Ca-Pt-Zn compound Ca2Pt3Zn (R-3m, #166), neutral Zn-site vacancy (V_Zn), 24-atom cell, chemical potentials of the pure elements / r2SCAN / defect formation energy 1.82 eV
Hf-Pt-Pd compound Hf2Pt9Pd (P4/mmm, #123), neutral Pt-site vacancy (V_Pt) (site 3 of 4), 24-atom cell, chemical potentials of the pure elements / r2SCAN (remark: doubtful) / defect formation energy 1.93 eV
LaYS2 (R-3m), neutral La vacancy, 28-atom cell, from the pure elements / optB88-vdW (remark: doubtful: it includes the strain energy of another functional's geometry) / defect formation energy 1.88 eV
strontium rhodium phosphide (SrRh2P2) (I4/mmm, #139), neutral P self-interstitial (P_i), 25-atom cell, chemical potentials of the pure elements / r2SCAN-L (remark: doubtful: it includes the strain energy of another functional's geometry) / defect formation energy 1.20 eV